Calculated properties

Crystal; Space group; Method; Wavelength of the dip in R(λ) [nm]; R_min at the reflectivity dip [%]
YMg4; I4/m; r²SCAN; 660; 61
Ag₉In₂Sn; P4/mmm, no. 123; r²SCAN; 450; 62
TiV₂B; Cmcm, no. 63; r²SCAN; 430; 51
Sr₂PdZn₃; Pmm2, no. 25; r²SCAN; 650; 61